Calculated properties

Task: estimate the r2SCAN+rVV10 result for a single Sn adatom at a B step (with a triangular microfacet) of Au(111).
Answer: distance to the nearest Au atom (at the step's foot) 2.78 Å, Bader charge (at the step's foot) 0.72 e and magnitude of its Hirshfeld spin moment (at the step's foot) 0.00 μB